Compound  Space group  Theory  Result
ZrNiP  P63/mmc  r²SCAN  volume per atom 15 Å^3/atom
ZrCuSiAs-type LaZnAsO  -  r²SCAN  dE_g/dP -16.7 meV/GPa; calculated dE_g/d ln V 1.22 eV; calculated direct-gap volume deformation potential aV 1.22 eV; bulk modulus under hydrostatic loading 73.2 GPa
Ba3Mg2  P4/mmm  r²SCAN  plasma energy ħω_p 2.78 eV; root mean square (RMS) electron velocity on the Fermi surface 4.04 ×10⁵ m/s; ρ0 × λ 27.4 ×10⁻¹⁶ Ω m²; min. plasma freq. 1.96 eV; largest principal plasma frequency 3.12 eV; resistivity–mean free path product along the best axis 21.4 ×10⁻¹⁶ Ω m²
tin bismuth arsenide Sn3BiAs4  Cmmm, #65  r2SCAN+rVV10  hyperbolic bandwidth 0.00 eV; absorptive part ε2 of the interband dielectric function averaged from 800 to 2500 nm 53